DFT results

crystal & symmetry & method & electron occupation of the 5d subshell per gold atom & occupied Au 5d band center relative to the valence band maximum [eV] & electron occupation of the 5p subshell per iodine atom & occupied I 5p band center relative to the valence band maximum [eV] \\
\hline
FrAuI₃ & I4/mmm, No. 139 & r2SCAN+rVV10 & 9.5 & -3.61 & 5.4 & -1.78 \\